First-principles data

compound & symmetry & case & functional & result \\
\hline
monoclinic CdSnSiO5 & C2/c & at 16 GPa & HSE06 & lattice parameter a 6.374 Å; b 8.602 Å; lattice constant c 6.938 Å; volumetric mass density 6.414 g/cc; mean nearest-neighbour distance 1.756 Å; shortest Si nearest-neighbour distance 1.612 Å \\
orthorhombic HfZrTa2Si2 & Fmm2 & - & r2SCAN & lattice parameter a 5.155 Å; b 9.119 Å; lattice constant c 8.795 Å; volumetric mass density 11.05 g/cc; mean nearest-neighbour distance 2.664 Å \\